DFT results

r2SCAN+rVV10 run on Ag2CdSiTe3S in Cm finished: average volume per atom = 28.4 Å^3/atom
DFT (r2SCAN) run on ZnAlSbTe in R3m, no. 160 finished: aa component of the lattice thermal conductivity tensor at room temperature (BTE with r2SCAN force constants) = 16.11 W/mK, b-axis κl at room temperature obtained by solving the BTE with the r²SCAN functional = 16.11 W/mK, lattice thermal conductivity κL in the c direction at room temperature from the phonon BTE with the r2SCAN functional = 14.38 W/mK, mean free path above which phonons carry half of the heat at room temperature (Boltzmann transport, r²SCAN) = 90.8 nm, r2SCAN-BTE orientationally averaged lattice thermal conductivity at room temperature in the isotopically pure limit = 16.15 W/mK, r2SCAN BTE 4ph share of heat-carrying phonon scattering at room temperature = 15.0 %
hybrid DFT (HSE06) run on MgBeGe2As4 in I-42m finished: κL along a at room temperature (HSE06, BTE) = 27.01 W/mK, κ_lat along the b axis at room temperature from the phonon Boltzmann equation in HSE06 = 27.01 W/mK, component of the lattice thermal conductivity tensor along c at room temperature (DFT-HSE06, BTE) = 21.67 W/mK, phonon mean-free-path at a normalised accumulated thermal conductivity of 0.5 at room temperature (Peierls–Boltzmann equation, HSE06) = 232.8 nm, average isotopically pure lattice thermal conductivity at room temperature (BTE, HSE06) = 26.02 W/mK, four-phonon scattering fraction for heat-carrying phonons at room temperature (BTE, HSE06) = 9.0 %
HSE06 with spin-orbit coupling where it matters, at 300 K run on InAsSe in Pnma, no. 62 finished: HSE06 density-of-states hole mass mdh = 1.18 mₑ
DFT (r2SCAN) run on Lu-Au-Bi compound Lu₃Au₃Bi₄ in I4̄3d, no. 220, (110)-oriented surface (remark: perhaps lowered by a distortion) finished: γ_surf = 0.74 J/m²
DFT (r2SCAN) run on chromium tantalum oxide CrTa₂O₆ in P4₂/mnm, no. 136 finished: shear modulus G = 112 GPa, E-modulus = 287 GPa
isotropic Eliashberg theory in r2SCAN run on ZrGa in I41/amd finished: r2SCAN superconducting transition temperature from isotropic Eliashberg theory including any spin-orbit correction = 0.0 K
an independent-particle absorption spectrum (r2SCAN, shifted to HSE06's gap) run on Ga₂SiTe in Pna2₁, no. 33, gap: HSE06, wavelength: 2000, thickness: 500 finished: theoretical offset of the absorption edge above Eg = 0.57 eV, n at 2000 nm = 3.39, double refraction for 2000 nm light = 0.073
time-dependent r2SCAN run on erbium platinum silicide Er₃Pt₂Si₃ in Cmcm, no. 63 finished: main peak position of the TDDFT energy-loss function = 17.7 eV
r2SCAN+rVV10 run on Ca6Zn2In in Immm finished: average volume per atom = 31.0 Å^3/atom
Meep, on r2SCAN+U with the gap of HSE06 run on V₄O₇F₅ in P1, no. 1 finished: wire-grid polarizer extinction ratio at 365 nm = 4.5 dB, optical transmission through the wire-grid polarizer (WGP) at 365 nm = 83 %
DFT (r2SCAN) run on Li5TaO5 in C2/m, (010) surface finished: γ_surf = 0.72 J/m²